Calculated properties

compound; symmetry; theory; shear modulus [GPa]; E [GPa]
CuPdSr; Imma; r2SCAN; 28; 75
φ-Al10Mn3; -; r2SCAN; 70; 171